First-principles data

ordered Zr₂Ga₀.₅Al₀.₅ (P4/mcc), Sn on the Ga site, substitution level 1/4; PBEsol; substitution energy: -0.1 eV
Cd3HgSe4 (Pmn21), Bi substituting for Se (site 1 of 3), 1 in 16; r2SCAN+D3(BJ) (remark: doubtful: it includes the strain energy of another functional's geometry); substitution energy: 2.6 eV
MgCd₃Zn₂O₆ (Pm), Sb on the Mg site, substitution level 1/4; PBEsol; substitution energy: 3.1 eV
zircon-type LuVO4 (I41/amd), Au substituting for V, 1 in 8; HSE06 (remark: doubtful: two programs disagree under PBEsol); substitution energy: 13.5 eV
sodium manganese orthosilicate (Pc), Sr on the Na site (site 1 of 2), substitution level 1/8; r2SCAN; substitution energy: 0.2 eV
n = 2 Ruddlesden–Popper Sr₃Ti₂O₇, Mn on the Ti site, substitution level 1/8; r2SCAN; substitution energy: 4.0 eV
paraguanajuatite (bismuth triselenide), Sb on the Se site (3-fold site), substitution level 1/21; r2SCAN+D4 (remark: doubtful: it includes the strain energy of another functional's geometry); substitution energy: 1.6 eV
Ca₃Pt₄Ga₄ (I-42m), Al on the Ga site, substitution level 1/12; SG4 (remark: doubtful: it includes the strain energy of another functional's geometry); substitution energy: -0.2 eV
ordered InAs₀.₅Sb₀.₅ (Pm), P on the Sb site (site 3 of 3), substitution level 1/6; SevenNet-0 (machine-learned potential); substitution energy: -0.1 eV
MgZnGa (P-6m2), Ag substituting for Zn, 1 in 12; PET-OMAD-S (machine-learned potential) (remark: doubtful: the cell's symmetry or starting geometry may have kept it from a lower structure); substitution energy: -0.3 eV
ordered Ge₀.₄Si₀.₆ (I-4m2), Sn on the Si site (site 2 of 3), substitution level 1/18; r2SCAN; substitution energy: 0.5 eV
AlB2-type zirconium boride, vanadium on the Zr site, substitution level 1/8; HSE06; substitution energy: 1.8 eV
Ba₂WInO₆ (Fm-3m), La on the Ba site, substitution level 1/8; PBEsol; substitution energy: 0.6 eV
W₃MoS₃Te₅ (P1), P on the S site (site 3 of 3), substitution level 1/6; r2SCAN+rVV10; substitution energy: 1.4 eV
CsVN₂ (Fd-3m), Zr on the vanadium site, substitution level 1/8; MS-B86bl (remark: doubtful: it includes the strain energy of another functional's geometry); substitution energy: 0.1 eV
NbTe5 (Cmcm), Ta substituting for Nb, 1 in 6; HSE06+D3(BJ); substitution energy: 0.2 eV